Simulation summary

Q: What does RPBE//rev-vdW-DF2 give for Me-amd elimination, SiH2N(C(CH3)(NCH3))(CH3)* → Me-amd* + SiH2*, on Ni/Si-terminated NiSi(010) (b < a < c axis convention) (Me-amd: N,N'-dimethylacetamidinate)?
A: The activation barrier relative to the adsorbed reactant is 0.38 eV.

Q: What does rev-vdW-DF2 give for the reaction Al(N(CH3)2)3* → Al(N(CH3)2)2* + N(CH3)2* on Al/Sc-terminated Al3Sc(111) precovered with 2.0 Me-amd per nm² (2.03 nm² cell, Me-amd: N,N'-dimethylacetamidinate) (remark: this method missed its lab check on clean surfaces' barriers)?
A: The activation barrier relative to the adsorbed reactant is 0.69 eV, the apparent activation energy relative to the gas-phase reactant is -0.87 eV and the transition-state destabilization relative to the clean surface, both energies referenced to the gas (positive = less stable) is 0.67 eV.

Task: estimate the r2SCAN+rVV10//rev-vdW-DF2 result for the reaction (CH3)2NNH2* → N(CH3)2* + NH2* on Ir(111) precovered with 7.8 CO per nm² (1.03 nm² cell) (remark: the same calculation in rev-vdW-DF2 missed its lab check on clean surfaces' barriers; the layer rearranges into a higher form than its reference, and a lower one may exist).
Answer: activation barrier relative to the adsorbed reactant 0.84 eV and transition-state destabilization relative to the clean surface, both energies referenced to the gas (positive = less stable) 1.18 eV

Q: What does optB88-vdW//rev-vdW-DF2 give for MoOCl4(ads) → MoOCl3(ads) + Cl(ads) on Mo(321) at a CH3 precoverage of 7.2 nm⁻² (supercell area of 1.11 nm²) (remark: the same calculation in rev-vdW-DF2 missed its lab check on clean surfaces' barriers; the layer rearranges into a higher form than its reference, and a lower one may exist; the saddle has no imaginary mode on a rigid slab; the search may have missed a lower arrangement of the layer)?
A: The activation barrier relative to the adsorbed reactant is 0.28 eV.

Task: estimate the RPBE//rev-vdW-DF2 result for the reaction Mo((CH3)3CN)2(N(CH3)2)2* → Mo((CH3)3CN)2(CH3NCH2)(N(CH3)2)* + H* on Si-terminated tetragonal MoSi2(112) precovered with 4.8 H per nm² (1.65 nm² cell) (remark: the barrier may be far too high, as the path may not begin at the reactant's lowest pose; the surface itself rearranges; the layer rearranges into a higher form than its reference, and a lower one may exist; the reactant is unbound in this method, so this means little).
Answer: activation barrier relative to the adsorbed reactant 1.88 eV

Q: What does r2SCAN+rVV10//rev-vdW-DF2 give for SiHCl3* dissociation into SiCl3* and H* on Si-terminated Mo3Si(110) with 14.8 preadsorbed F atoms per nm² (supercell area of 1.35 nm²) (remark: the same calculation in rev-vdW-DF2 missed its lab check on clean surfaces' barriers; the surface itself rearranges; the layer rearranges into a lower form than its reference; the layer has a lower arrangement that the search missed; counts from the reactant's rearranged layer; the top may be too high, as its layer is in a higher form than the reactant's; may include a further rebuilding of the surface; the barrier may be too low, as DFT didn't follow the whole path)?
A: The activation barrier relative to the adsorbed reactant is 1.20 eV.

Task: estimate the RPBE//rev-vdW-DF2 result for the reaction Rh(CH2CHCHCH2)(Cp)* → Rh(CH2CHCHCH2)* + (Cp)* on Rh(211) precovered with 7.9 NH per nm² (1.78 nm² cell) (remark: the reactant is unbound in this method, so this means little).
Answer: activation barrier relative to the adsorbed reactant 2.10 eV

Task: estimate the RPBE//rev-vdW-DF2 result for the reaction Ru(C6H6)(chd)* → Ru(cyclo[CH2CHCHCHCHCH])(C6H6)* + H* on Al-terminated RuAl(100) precovered with 16.1 H per nm² (1.61 nm² cell, chd: 1,3-cyclohexadiene) (remark: DFT didn't follow the whole path).
Answer: activation barrier relative to the adsorbed reactant 2.16 eV